Simulation summary

Calculations on [Cu(C6H4O2)2]³⁻ dissolved in water (roughly seesaw, singlet, ligand bound by 4 phenolic O; ligand, in any protonation state: catecholate) with ωB97M-V/SMD//B3LYP-D4 with no outer waters yield a Cu partial atomic charge (IAO) of 0.66 e and a mean intrinsic atomic orbital charge per catecholate ligand of -1.83 e.